cubic ordered Zn0.25Cd0.75Te (P-43m) by PBE0 (remark: doubtful: it includes the strain energy of another functional's geometry) → energy of mixing from CdTe and ZnTe in the F-43m structure 6.637 meV/atom